DFT results

Compound & Symmetry & Theory & Conduction-band effective mass [m0] \\
\hline
Al$_3$As$_2$Sb & No. 186 & DFT-PBEsol & 0.11 \\
Ga$_6$Al$_4$P$_8$SbAs & No. 6 & mBEEF & 0.17 \\